When CuAl (C2/m) is measured, the formation enthalpy is -9.5 kcal/mol, or -0.206 eV/atom (298 K). Within RPBE, CuAl in No. 187 is found to have a formation energy per atom of -0.14 eV per atom. MoRu2Al in P4/mmm was studied in SevenNet-0 (machine-learned potential), where its formation energy per atom equals -0.43 eV per atom.